Simulation summary

Compound, Symmetry, Case, Method, Nearest H–Al separation [Å], Distance from H to the nearest ideal Al lattice site [Å], H jump distance [Å]
aluminum (Al), Fm3̄m, "Hᵢ migration, H in 3-fold Al coordination at the rate-determining saddle point for three-dimensional diffusion", r2SCAN meta-GGA, 1.78, 1.64, 1.73